Calculations on a Ga atom (bonded to 4 O; 2.38 Å from the defect) at interstitial H (charge -1; as a hydroxyl; nearest metals Ga at 2.4 Å, In at 2.5 Å, Ga at 2.5 Å, Zn at 2.6 Å and Zn at 2.6 Å) in amorphous indium gallium zinc oxide with an atomic ratio of In:Ga:Zn = 5:1:6 with r2SCAN (remark: such values missed their lab check; a learned potential made the glass; it may ionize in a larger cell; metals trap two of the electrons, and in HSE06 such forms are almost never as stable as charge +1; includes a lasting rearrangement of the glass) yield a quadrupole interaction constant C_Q of the ⁷¹Ga nucleus of 15.1 MHz and a η (EFG) of 0.62. With r²SCAN+rVV10, we obtain for a single Co adatom on Mo(110) with Au in a quarter of its top layer (remark: functionals disagree on its spin; the added element's arrangement is assumed) a shortest interatomic distance to Mo at the top of the lowest hopping barrier of 2.37 angstrom, a height h at the TS of the most favorable hop, above the top atom of the clean surface of 1.67 angstrom, a Bader charge in the transition state (TS) of the easiest hop of 0.13 e and a magnitude of the adatom's Hirshfeld magnetic moment (spin only) at the easiest hop's transition state of 2.25 Bohr magnetons. Calculations on the band of the bend of OH bonded to Si (the highest in wavenumber of 3 such; one mode per cell) at the reacting site before the step O-Ru(C5H5)(CO)2* + H2O → O-Ru(OH)(CO)2* + CpH (earlier: RuCpEt(CO)2 binds at O-H and loses Et as C2H6) on hydroxylated (101) face of α-cristobalite SiO2 with 4.9 OH nm⁻² present as single silanols (computational cell 1.6 nm² in area) with PBEsol (remark: such values missed their lab check in r2SCAN+rVV10) yield a harmonic frequency of 1099 cm⁻¹. With TASK, we obtain for oxygen vacancy near the GeO2/Ge(001) interface (4.8 Å deep in the a-GeO2 layer measured from interface 1, bonded to 2 Ge) (remark: one site in one model; not converged with the cell's size; the same calculation in HSE06 missed its lab check) an effective U for charge state +1 of 1.07 eV. With HSE06 on r²SCAN geometries, we obtain for an O atom (bonded to 3 In and 1 Zn; 2.17 Å from the defect) at interstitial H (charge +1; as a hydroxyl; nearest metals Zn at 2.4 Å, Zn at 2.5 Å, In at 2.7 Å, In at 2.7 Å and Zn at 3.0 Å) in non-crystalline In-Zn oxide of metal composition In:Zn = 1:2 (remark: such values missed their lab check; a learned potential made the glass) a ¹⁷O C_Q of 1.95 MHz. Calculations on the etch step (*Si)2(*SiH)Si(NH2) + HCl(g) → (*Si)2(*SiH)SiCl + NH3(g) (HCl replacing NH2) on dimerized Si(100)-(2×1) with one NH2 at the same end of every dimer in the row and one H at the opposite end (simulation box with 1.18 nm² in-plane area) with HSE06-D3(BJ)//r²SCAN+rVV10 (remark: r2SCAN+rVV10 missed its lab check on barriers; a higher saddle may lie on the way; the saddle covers only a later part of the step) yield an energy of the transition state with respect to the infinitely separated reactants of -0.52 eV. Calculations on niobium trialuminide (I4/mmm) (D0₂₂ structure, uniaxial strain normal to (110), lateral dimensions fixed) with RPBE (remark: not checked against measurements) yield a theoretical strength σth without Poisson contraction (uniaxial strain, first Cauchy stress peak) of 24.4 GPa and an engineering strain corresponding to the ideal tensile strength of 21 %. Calculations on one bromine atom introduced into the amorphous WSi2 structure (averaged over supercells, no ZPE correction) with RPBE on rescaled r²SCAN geometries (remark: not checked against measurements; the glass itself settled at a site, which makes this unsure; a site's energy may be too low, if the glass itself settled; a most stable site has a host atom moved to another place, and a lower one may have been missed; a learned potential made the glass) yield an E_sol (most stable site, per atom, vs. Br2 gas) of 1.76 eV. With RPBE on rescaled r²SCAN geometries, we obtain for interstitial I in tantalum nitride (P-6m2) (lowest-energy site, kick-out configuration with I on the N site, I coordinated by 4 N and 6 Ta, host N displaced from lattice sites, I referenced to I2 gas) (remark: not checked against measurements; the small cell strains the interstitial, raising its energy) an E_sol (no ZPE) of 15.40 eV and a solution energy including r2SCAN zero-point energy of 15.45 eV. With rev-vdW-DF2//r²SCAN+rVV10, we obtain for the reaction B(C2H5)3(g) + H* → B(C2H5)2* + C2H6(g) (exchange with a surface group; the molecule's C atom bonds to the surface group's H atom, and the rest of the molecule stays on the surface) at a surface N adatom on H-covered AlN(0001)-2×2 with N adatoms (simulation box cross-sectional area: 1.00 nm2) (remark: not checked against measurements) a ΔE from infinitely separated reactants to infinitely separated products of -1.24 eV, a pre-desorption reaction energy E_rxn (vs. separated reactants) of -1.54 eV and a volatile by-product desorption energy of 0.30 eV. Calculations on Cd replacing Zr in baddeleyite (zirconia) (total magnetic moment 1 μB for q = +1 and 0 μB for q = 0) with HISS (remark: the same atoms are lower as another defect; the host also self-traps holes; such values missed their lab check) yield an E_opt (vertical), hole photoionization to the valence band from charge +1 of 2.65 eV. With G0W0@ωB97X-D3(BJ)//ωB97X-D3(BJ), we obtain for gaseous Ga(MeCp) (name: (methylcyclopentadienyl)gallium) (remark: not checked against measurements) a BE of occupied level 14 (levels counted from the highest, degeneracies grouped) of 22.3 eV, a BE of occupied level 15 (levels counted from the highest, degeneracies grouped) of 24.0 eV, a BE of occupied level 16 (levels counted from the highest, degeneracies grouped) of 24.9 eV, a BE of occupied level 17 (levels counted from the highest, degeneracies grouped) of 25.1 eV and a BE of occupied level 18 (levels counted from the highest, degeneracies grouped) of 27.0 eV. With HISS, we obtain for O vacancy close to the GaN(0001)/Al2SiO5 interface (0.8 Å into the amorphous Al2SiO5 from interface 1, the Ga face, (0001), of GaN against Al2SiO5, total charge +2, reaction: H in the O vacancy + H on a nearby anion → the vacancy + H2) (remark: one path at one site in one model; the reactants have a lower arrangement; not checked against measurements) a forward energy barrier of 1.58 eV and an EFS − EIS of 0.99 eV. Calculations on adsorbed CO on a hydroxylated α-Al2O3(0001) slab with 5.1 terminal OH and 5.1 bridging OH per square nanometre (associative (non-dissociative) adsorption at 0.73 nm⁻²) with rev-vdW-DF2//r²SCAN+rVV10 (remark: not checked against measurements) yield an adsorption energy E_ads (negative = exothermic) of -0.25 eV. Calculations on the precursor complex in the gas-phase ligand metathesis of SiH2Br2 with AlH3 giving SiH3Br and AlH2Br (in the singlet electronic state) with PW6B95-D3(BJ)//ωB97X-D3(BJ) (remark: not checked against measurements) yield a ΔH_298 with respect to the isolated reactants of -38.1 kJ mol⁻¹. With r²SCAN+rVV10, we obtain for the band of the rock of GeH3 bonded to Ir (mixed with the bend of IrH bonded to 9 Ir; 2 modes per cell) at the reacting site after the step GeH4 → GeH3* + H* on pristine Ir(111) (computational cell 1.0 nm² in area) (remark: such values missed their lab check in r2SCAN+rVV10; the product may have lower forms) a mean harmonic wavenumber weighted by IR intensity of 466 cm⁻¹ and a harmonic band position after H → D exchange of 335 cm⁻¹. Calculations on the reaction Si-H + H2 → Si-H + H2 of one molecule with one Si-H bond in silicon-rich hydrogenated amorphous silicon nitride (SiN:H) with 13% H (modelled as Si52N56H16) (at one 1.48 Å bond picked for a low product, with the attacked Si bonded to 2 H and 2 N, and the leaving H to 1 Si) with r²SCAN on r²SCAN+rVV10 geometries (remark: not checked against measurements; the glass is a bond-switching model) yield a ΔE(free molecule + empty glass → pre-reaction complex) of 0.09 eV. Calculations on interstitial Pt in ordered GeSe0.25S0.75 (P-1) (atomically ordered alloy, growth limit most favourable to defect formation, platinum chemical potential of -1.48 eV measured from the element) with r²SCAN+rVV10 with HSE06 band edges (remark: a lower state may be missing; an unsure finite-size correction; not checked against measurements) yield an energy of formation for net charge +4 with the electron chemical potential at the VBM of 1.61 eV. Calculations on gaseous Ru(EtCp)Et(CO) (name: carbonyl(ethyl)(ethylcyclopentadienyl)ruthenium) with G0W0@ωB97X-D3(BJ)//ωB97X-D3(BJ) (remark: not checked against measurements) yield a BE of occupied level 19 (levels counted from the highest, degeneracies grouped) of 18.2 eV, a BE of occupied level 20 (levels counted from the highest, degeneracies grouped) of 19.8 eV, a BE of occupied level 21 (levels counted from the highest, degeneracies grouped) of 20.5 eV, a BE of occupied level 22 (levels counted from the highest, degeneracies grouped) of 22.6 eV, a BE of occupied level 23 (levels counted from the highest, degeneracies grouped) of 24.1 eV and a BE of occupied level 24 (levels counted from the highest, degeneracies grouped) of 24.7 eV. With harmonic transition-state theory on rev-vdW-DF2, we obtain for the reaction HCl* → Cl* + H* on Al-terminated γ-TiAl(110) precovered with 11.0 Cl per nm² (1.37 nm² cell) (remark: this method missed its lab check on clean surfaces' barriers; the layer has a lower arrangement that the search missed; the surface itself rearranges; counts from the reactant's rearranged layer; the top may be too high, as its layer is in a higher form than the reactant's; may include a further rebuilding of the surface; the layer is metastable) a log10 of the reactive uptake coefficient at 300 °C, excluding site blocking by the layer of -19.3. Calculations on one H2O molecule in organosilicate glass (SiCOH) with two methyl groups to three Si (modelled as Si27C18O45H54) (at one cell's bottleneck, in a ring of 12 Si and 12 O atoms, centred 2.22 Å from the nearest atom of the undisturbed glass, closest contact H to H 1.95 Å) with r²SCAN+rVV10 (remark: the glass is a bond-switching model; a lower path may be missing) yield a hop distance over the barrier of 1.9 angstrom, a largest net host-atom displacement for the hop across the barrier of 1.3 angstrom, a saddle-point energy of that single hop relative to its higher-energy endpoint (lower-precision settings) of 0.04 eV and a diffusion barrier of that individual hop from its more stable site, with coarser settings of 0.25 eV. With HSE06 on r²SCAN geometries, we obtain for an O atom (bonded to 3 Ga; 3.15 Å from the defect) at an O vacancy holding one H (charge -1; as H on metal; the missing O was bonded to 1 In and 2 Ga; nearest metals Ga at 1.4 Å, Ga at 1.6 Å, In at 2.4 Å, Ga at 2.8 Å and Ga at 3.4 Å) in non-crystalline In-Ga oxide of metal composition In:Ga = 1:5 (remark: such values missed their lab check; a learned potential made the glass; metals trap two of the electrons, and in HSE06 such forms are almost never as stable as charge +1) a ¹⁷O C_Q of 4.62 MHz. Calculations on the reaction H* + H* → H2(g) (recombinative desorption) at two top atoms that face each other across a trough (Ga-H and Sb-H) on otherwise clean GaSb(110) (1.58 nm² cell) with r²SCAN+rVV10 yield a ZPE correction to the barrier of -0.09 eV and a zero-point vibrational energy (ZPVE) correction to the reaction energy for forming the separated products of -0.08 eV. With r2SCAN, we obtain for an O atom (bonded to 2 In and 2 Ga; 3.39 Å from the defect) at an O vacancy holding two H (charge +2; as one H on metal and a hydroxyl; the missing O was bonded to 4 In; nearest metals In at 2.1 Å, In at 2.5 Å, In at 2.6 Å, In at 3.1 Å and In at 3.7 Å) in amorphous In-Ga-Zn oxide (In:Ga:Zn = 3:1:1) (remark: such values missed their lab check; a learned potential made the glass; the sign means little, as η is near 1) a ¹⁷O C_Q of -1.23 MHz and a η (EFG) of 0.96. With a mean-field microkinetic model on optB88-vdW//rev-vdW-DF2 (worse than guessing on published processes), we obtain for thermal ALD of Rh on Rh(111) from Rh(Me-amd)(CO)2, then AlH3(N(CH3)3) (doses: 10 Pa for 2 s then 100 Pa for 10 s, with 5 s purges, Me-amd: N,N'-dimethylacetamidinate) (remark: this model missed its lab check; the model has no sink for the precursor's carbon, so any that stays limits growth; the cycles deposit an excess of the co-reactant's metal, with solid AlN favoured; the co-reactant alone keeps depositing its own metal) a net GPC (Rh, 200 °C) of 0.0095 atoms/nm². Calculations on the Nb–vacancy complex (Nb_Hf–V_O) in monoclinic hafnium oxide (ground-state structure at each charge state q) with HSE06 (remark: not checked against measurements) yield a formation energy relative to the unstrained crystal at -1.5% hydrostatic volume strain, charge +1, Fermi energy at the valence band edge of -88 meV, a formation energy relative to the unstrained crystal at +1.5% hydrostatic volume strain, charge +1, Fermi energy at the valence band edge of 62 meV, a ΔE_form (-2% biaxial strain, (001) plane, q = +1, EF at VBM) of -313 meV, a ΔE_form (+2% biaxial strain, (001) plane, q = +1, EF at VBM) of 136 meV, a ΔE^f (q = +1, EF = Ev, σ ∥ [100], ε = -1%) of -58 meV and a ΔE^f (q = +1, EF = Ev, σ ∥ [100], ε = +1%) of 51 meV. Calculations on cleavage along a (111) plane doped with Ru at Cu sites in copper (Fm-3m) (ruthenium sheet concentration 18.09/nm², equivalent to 1 in each primitive planar cell, neutral supercell, split at an interlayer distance of 2.06 Å) with r2SCAN (remark: this method missed its lab check) yield a change in relaxed work of separation per Ru atom (bulk-to-surface segregation energy, negative if embrittling) of 0.18 eV and a relative shift of the relaxed separation work from the pure-crystal value of 16.3 %. With HSE06, we obtain for interstitial H near the interface of SiO2 on 4H-SiC(11-20) (4.3 Å into the amorphous SiO2 from interface 1, bonded to 1 O at charge +1, bonded to 1 Si at charge -1) (remark: one site in one model) a net spin magnetic moment in charge state -1 of 0.00 Bohr magnetons, a nearest-neighbor distance of the H atom, to Si, charge state -1 of 1.469 angstrom and an IAO charge of the H atom, charge state -1 of -0.22 e. With RPBE//rev-vdW-DF2, we obtain for the reaction Al(CH3CH(CH2)CH3)F2* → Al(CH3CH(CH2)CH3)F* + F* on Al-terminated D023-ZrAl3(110) a forward barrier Ea,fwd, referenced to the adsorbed reactant of 0.42 eV and an apparent activation energy relative to the gas-phase reactant of -0.84 eV. Calculations on GaAlAs2 (space group P-4m2) in which C replaces 3.12% of the Al atoms (3.4×10²⁰ cm⁻³) (ordered-alloy model without spin-orbit coupling, periodic arrangement of neutral dopant atoms, undoped bulk r2SCAN cell dimensions) with TASK on r²SCAN geometries (remark: not checked against measurements) yield a theoretical doping-induced band gap change between the host-like band edges of -0.054 eV. Calculations on the gas-phase ligand exchange HfH3I + AlH3 → HfH4 + AlH2I with collision-limit rate theory on CCSD(T)//ωB97X-D3(BJ) (remark: not checked against measurements; no saddle was found, and the real rate may be far lower; the pair may be trapped as a complex) yield a base-10 logarithm of an upper limit to the limiting high-pressure rate constant k∞ in cm³ molecule⁻¹ s⁻¹ at 100 °C of -17.8, a base-10 logarithm of an upper limit to the limiting high-pressure rate constant k∞ in cm³ molecule⁻¹ s⁻¹ at 200 °C of -16.0, a base-10 logarithm of an upper limit to the limiting high-pressure rate constant k∞ in cm³ molecule⁻¹ s⁻¹ at 300 °C of -14.9 and a base-10 logarithm of an upper limit to the limiting high-pressure rate constant k∞ in cm³ molecule⁻¹ s⁻¹ at 400 °C of -14.1. Calculations on an O atom substituting the N of an N dangling bond with two Si back-bonds near the interface of Si2N2O with Si(001) (0.4 Å into the a-Si2N2O from interface 1) with HSE06 (remark: one site in one model; a metastable level; this method missed its lab check) yield a defect level (+2/+1) above EV of silicon of 0.50 eV.